Calculated properties

HfZr2SnSe8 [C2/m]; r2SCAN+rVV10; volume 25.9 Å³ per atom
ordered Sn0.1Ge0.9 [R3m], neutral Ge vacancy (site 7 of 9), 30-atom supercell, Sn-rich conditions; GGA-PBEsol; formation energy 2.30 eV
W2TaMoSe8, two-dimensional (2D) nanosheet; GGA-PBEsol; work function 5.40 eV
Nb6BiSb [Pm-3]; r²SCAN; density 9.807 g/cm³; mean distance to the nearest neighbour 2.709 Å; lattice constant a 5.318 Å; mean distance from Sb to its 12 nearest neighbours 2.964 Å; mean distance from Bi to its 12 nearest neighbours 2.981 Å
PtS2 [P-3m1], two-dimensional (2D) nanosheet, 2-layer-thick film; PBE+D3(BJ); ionization potential 5.51 eV
PtPdSi [I-4m2], (100) surface, 6.0 Å film; MACE-MPA-0 (machine-learned potential) (remark: doubtful); surface energy 1.29 J/m²
ordered Ga0.8Al0.2P0.2As0.8 [Cm]; HSE06@PBE; computed widest gap near the Fermi level 1.649 eV; computed gap between filled and empty levels 1.649 eV
NaIn [Pm-3m], (110) facet, 16.1-Å-thick slab; GGA-PBE; work function 2.79 eV
CaGa2, (10-10) surface slab, roughly 8 Å in thickness, outermost Ga sites occupied by In; GGA-PBEsol; work function 4.35 eV
ordered PtS0.5SeTe0.5 [P3m1], two-dimensional (2D) nanosheet, 1-layer-thick film; PBE+D3(BJ) (remark: doubtful); ionization potential 5.05 eV
CrSiTe3, neutral Si-on-Cr antisite in a sheet, 30-atom cell; HSE; net spin moment of the cell 14 μB; largest spin moment on one atom 3.454 μB
ordered Ba0.5Sr0.5TiTe3 [P-6m2]; revPBE (remark: doubtful: it includes the strain energy of another functional's geometry); energy of mixing from BaTiTe3 and SrTiTe3 in the P63/mmc structure 1.154 meV/atom
CrNiTe2 [Imm2], (010) facet, 11.4-Å-thick slab; GGA-PBE; density of states within about 0.2 eV of the Fermi level 0.699 states/eV per atom; spin polarisation near the Fermi level 24.21 %; largest spin moment on one atom 3.524 μB
Ca2BiNbO6 [Amm2], W at the Nb position, 1/4 substitution; r²SCAN (remark: doubtful); largest spin moment on one atom 0.267 μB
Mg3Zn5S8 [Pm], neutral Mg vacancy (site 3 of 3), 32-atom cell; r²SCAN (remark: doubtful: two programs disagree under PBEsol); net spin moment of the cell 1.999 μB
Zr2IrAuSn2 [R3m]; PET-MAD-S 1.6+D3(BJ) (machine-learned potential); formation energy -0.82 eV per atom